Simulation summary

ruthenium metal (Ru) in P6₃/mmc, #194, suspended (0001)-oriented film, 0.43 nm in thickness,, 2 ML, T = 300 K, I ∥ [1-100] by PBEsol on rescaled r2SCAN geometries (remark: not checked against measurements) => width-normalized ballistic conductance 8.74 G₀/nm, specific ballistic conductance Gb/A 1.60 ×10¹⁵ S/m², ballistic conductance per unit area relative to bulk 1.13, ratio of electrical conductivity to that of the bulk for a common constant relaxation time 0.805
CHCHCC* → C₂H₂* + C2* on Mo(110) by optB88-vdW//rev-vdW-DF2 (remark: not checked against measurements) => ΔEr (each adsorbed species calculated separately) -1.10 eV
InF₃(01-12) slab, reaction In(py)* + 3 F* → In vacancy + InF3(py)(g) (py = pyridine) at a top In atom (originally bonded to 6 F), 1.17 nm^2 surface supercell by RPBE//r2SCAN+rVV10 (remark: not checked against measurements) => E_des of the etch product 2.46 eV
amorphous InGaZnO4, Ga atom (with a share of the trapped electrons; neighbours O at 1.84, 1.90 and 1.99 Å; nearest metal Zn at 2.51 Å; 1.69 Å from the defect) at an O vacancy (charge 0; the missing O was bonded to 1 In, 1 Ga and 2 Zn; nearest metals Ga at 1.7 Å, Zn at 1.8 Å, Zn at 2.3 Å, In at 2.4 Å and Zn at 3.2 Å) by r2SCAN ΔSCF (remark: not checked against measurements; a learned potential made the glass) => EB(Ga 2p) − ⟨EB(Ga 2p, defect-free film)⟩ -0.92 eV
Ca/Si co-doped rocksalt AlN with 8.33% Ca and 8.33% Si on the cation sites, fully relaxed, single Al₄₀Ca₄Si₄N₄₈ SQS by HSE06 on r2SCAN+rVV10 geometries (remark: this method missed its lab check) => calculated band-gap energy (counting any defect levels) 5.0 eV
otherwise H-covered Si(001)-2×1, strained by −1.5% in its plane, reaction Cl* + H* → HCl(g) (recombinative desorption; both atoms leave one Si atom) with both atoms from the first of two neighbouring top atoms that aren't dimerised (SiH-Cl and SiH-H), 2.29 nm² cell by transition-state theory on rev-vdW-DF2//r2SCAN+rVV10 (remark: r2SCAN+rVV10 missed its lab check on barriers) => log k (base 10, s⁻¹), 400 °C -3.4, log k (base 10, s⁻¹), 600 °C 0.6, log k (base 10, s⁻¹), 800 °C 3.1, log k (base 10, s⁻¹), 1000 °C 4.8
4H-silicon carbide, interstitial Mo, lowest-energy structure taken separately for each charge by DFT-HSE06 (remark: not checked against measurements) => relaxation volume of the defect with charge +1, electron chemical potential at the VBM 14.3 Å3, relaxation volume in charge state +1 with the Fermi level at the conduction band minimum 14.7 Å3, formation energy shift per percent of tensile biaxial (001) strain, q = +1, at EF = EV -497 meV/%, strain derivative of the defect formation energy under uniaxial tension along [100], charge state +1, Fermi level at the VBM -197 meV/%
oxidation of the Si–H bond in the SiGe cluster model Si(GeH₃)₂(OH)–H by HO₂⁻ in water, 3 additional explicit water molecules, 1 M etchant, stepwise oxidation by ωB97M-V/C-PCM//B3LYP-D4 (remark: this method missed its lab check; probably too high, as this functional overestimates saddles with a long O-O bond) => largest free energy barrier at 25 °C measured from the reactants or any preceding minimum 70.0 kJ/mol, per-bond log10 TST rate (rate in s⁻¹) for 1 M etchant at T = 25 °C 0.5
gaseous GeF3Cl, name: chlorotrifluorogermane by CCSD(T)//ωB97X-D3(BJ) (remark: not checked against measurements) => adiabatic ionization energy 12.71 eV, electron affinity at the fixed neutral geometry 0.18 eV, AEA 1.50 eV, anion VDE 3.64 eV
HfO2 in Pca21, Ti on Hf's site, net spin 0 μB at charge 0 and 1 μB at charge -1 by HISS (remark: such barriers missed their lab check, and real ones can be far lower) => classical barrier to electron trapping by the defect in charge state 0, from configuration-coordinate curves 0.68 eV, electron capture barrier from Marcus theory (initial charge state 0) 0.72 eV, hole capture barrier Eb (classical, CCD, initial charge state q = -1) 2.13 eV, ΔEb for h⁺ capture (Marcus), initial charge state -1 1.51 eV
Sc(CH3NCH2)(N(CH3)2)2 adsorbed on Sc/Si-terminated ScSi(010) (axes c < a < b) by rev-vdW-DF2 (remark: this method missed its lab check; the program warned about an electronic state) => formation energy referenced to solid Sc and gas-phase CH₄, NH₃ and H₂ 0.79 eV
amorphous TiO₂ with 4.1 OH/nm², (ethylcyclopentadienyl)(pyrrolyl)ruthenium adsorbed, 1.46 nm² surface unit cell, gas-phase pressure of 10 Pa by transition-state theory on rev-vdW-DF2//r2SCAN+rVV10 (remark: not checked against measurements; one patch of a glass that a learned potential made) => common logarithm of the fraction of sites occupied by the intact molecule at equilibrium at 250 °C, disregarding reactions -1.2
an SnS-type monolayer of GeS at the transition state of uniform polarization reversal, doped by two symmetric gates, carriers at 300 K, atoms held fixed by DFT (LDA) (remark: not checked against measurements) => electronic free energy relative to its polar form with 10×10¹³ holes per cm² 68.67 meV per 4-atom cell, electronic free energy relative to its polar form with 3×10¹³ holes per cm² 71.35 meV per 4-atom cell, electronic free energy relative to its polar form with 1×10¹³ holes per cm² 72.09 meV per 4-atom cell, electronic free energy relative to its polar form with no carriers 73.21 meV per 4-atom cell, electronic free energy relative to its polar form with 1×10¹³ electrons per cm² 66.97 meV per 4-atom cell, electronic free energy relative to its polar form with 3×10¹³ electrons per cm² 55.81 meV per 4-atom cell
the reaction Al(CH3)F* → Al(CH3)* + F* on Al/Co-terminated CoAl(110) by rev-vdW-DF2 (remark: this method puts whole depositions too far uphill) => ΔEr (each adsorbed species calculated separately) 0.53 eV
gas-phase reaction W(CO)5(PH3) → W(CO)4(PH3) + CO by a collision-limit estimate on r2SCAN-D4//PBE0-D3(BJ) (remark: not checked against measurements) => log10(k∞,max/s⁻¹) at 200 °C -3.6, log10(k∞,max/s⁻¹) at 300 °C 0.3, log10(k∞,max/s⁻¹) at 400 °C 3.1
bond scission of adsorbed SiH₃SiHSiH₃ that gives SiH₃SiH* and SiH₃* on the Si-terminated (10-12) surface of NbSi₂ by harmonic transition-state theory on rev-vdW-DF2 (remark: this method missed its lab check on barriers) => 200 °C forward rate constant, log10(k/s⁻¹) 10.2, 300 °C forward rate constant, log10(k/s⁻¹) 10.7, 400 °C forward rate constant, log10(k/s⁻¹) 11.0, log10 of the reverse rate coefficient in s⁻¹ per surface site at 300 °C, for unit coverages of the reacting species 6.7